Calculated properties

## Sc4IrCo3 in P4/mmm
SevenNet-l3i5 (machine-learned potential) results
remark: without LO-TO splitting
highest-frequency Γ mode without LO–TO splitting: 296 cm^-1

## Hg6SSe2Te3 in Pmm2
PBEsol results
remark: without LO-TO splitting
highest-frequency Γ mode without LO–TO splitting: 236 cm^-1